First-principles data

* Li8N2Te in I41md, no. 109, holes in the valence band: r2SCAN + spin-orbit coupling thermoelectric power at 300 K and a carrier density of 1e+18 cm⁻³ 629 μV K⁻¹, thermoelectric power at 300 K and a carrier density of 1e+19 cm⁻³ 432 μV K⁻¹, thermoelectric power at 300 K and a carrier density of 1e+20 cm⁻³ 244 μV K⁻¹, thermoelectric power at 300 K and a carrier density of 1e+21 cm⁻³ 103 μV K⁻¹
* Ag2ScInO4 in P-3m1, no. 164, conduction electrons: HSE06 + spin-orbit coupling thermoelectric power at 300 K and a carrier density of 1e+18 cm⁻³ -380 μV K⁻¹, thermoelectric power at 300 K and a carrier density of 1e+19 cm⁻³ -192 μV K⁻¹, thermoelectric power at 300 K and a carrier density of 1e+20 cm⁻³ -58 μV K⁻¹
* RbSr4(BO3)3 in Ama2, holes: r2SCAN + spin-orbit coupling (remark: The holes are so heavy that they may hop rather than move in bands, which the calculation assumes) thermoelectric power at 300 K and a carrier density of 1e+18 cm⁻³ 709 μV K⁻¹, thermoelectric power at 300 K and a carrier density of 1e+19 cm⁻³ 511 μV K⁻¹, thermoelectric power at 300 K and a carrier density of 1e+20 cm⁻³ 313 μV K⁻¹, thermoelectric power at 300 K and a carrier density of 1e+21 cm⁻³ 119 μV K⁻¹
* Ga4As3N in P-43m, no. 215, conduction electrons: HSE06 + spin-orbit coupling thermoelectric power at 300 K and a carrier density of 1e+18 cm⁻³ -14 μV K⁻¹, thermoelectric power at 300 K and a carrier density of 1e+19 cm⁻³ -48 μV K⁻¹, thermoelectric power at 300 K and a carrier density of 1e+20 cm⁻³ -35 μV K⁻¹
* C4H7ClN2Na2O4S in Imma, no. 74, holes in the valence band: HSE06 + spin-orbit coupling thermoelectric power at 300 K and a carrier density of 1e+18 cm⁻³ 655 μV K⁻¹, thermoelectric power at 300 K and a carrier density of 1e+19 cm⁻³ 457 μV K⁻¹, thermoelectric power at 300 K and a carrier density of 1e+20 cm⁻³ 259 μV K⁻¹, thermoelectric power at 300 K and a carrier density of 1e+21 cm⁻³ 66 μV K⁻¹
* In2Se3 in Cc, no. 9, holes in the valence band: r2SCAN + spin-orbit coupling (remark: The undoped crystal's own electrons and holes change the coefficient by 10 μV/K or more up to 10¹⁸ per cm³ at 900 K, and the second set's often at heavier doping and lower temperature too. Those values hang on the gap, and on giving electrons and holes the same relaxation time. r2SCAN usually makes a gap too narrow. HSE06 gives these bands a gap of 1.43 eV) thermoelectric power at 300 K and a carrier density of 1e+18 cm⁻³ 496 μV K⁻¹, thermoelectric power at 300 K and a carrier density of 1e+19 cm⁻³ 304 μV K⁻¹, thermoelectric power at 300 K and a carrier density of 1e+20 cm⁻³ 144 μV K⁻¹, thermoelectric power at 300 K and a carrier density of 1e+21 cm⁻³ 52 μV K⁻¹
* NaIO2F2 in Cmcm, electrons: HSE06 + spin-orbit coupling thermoelectric power at 300 K and a carrier density of 1e+18 cm⁻³ -697 μV K⁻¹, thermoelectric power at 300 K and a carrier density of 1e+19 cm⁻³ -498 μV K⁻¹, thermoelectric power at 300 K and a carrier density of 1e+20 cm⁻³ -300 μV K⁻¹, thermoelectric power at 300 K and a carrier density of 1e+21 cm⁻³ -110 μV K⁻¹
* IrBr3 in C2/m, no. 12, holes in the valence band: HSE06 + spin-orbit coupling thermoelectric power at 300 K and a carrier density of 1e+18 cm⁻³ 689 μV K⁻¹, thermoelectric power at 300 K and a carrier density of 1e+19 cm⁻³ 492 μV K⁻¹, thermoelectric power at 300 K and a carrier density of 1e+20 cm⁻³ 302 μV K⁻¹, thermoelectric power at 300 K and a carrier density of 1e+21 cm⁻³ 138 μV K⁻¹